First-principles data

Q: What does PBE0@PBE give for CdPbO2 in P4mm?
A: The calculated band gap E_g is 3.1 eV.

Q: What does PBE+U give for NiNbO3 in P1?
A: The average volume per atom is 11 Å^3/atom.